| formula | symmetry | method | volume [Å3/atom] |
|---|---|---|---|
| WMn2B2 | P4_2/mnm | DFT (r2SCAN) | 9.9 |